Computed values

[r²SCAN+rVV10] low-cristobalite SiO₂(101) surface with 4.9 F per 100 Å², etch step (*O)2SiF2 + CF3(g) → (*O)SiF2(CF3) + *O• (CF3• breaking the Si-O back bond, from the Si side; once the site has reacted with 1 HF), 1.63 nm² cell: bond length d_Si–C in the product for the bond formed in the reaction = 1.90 Å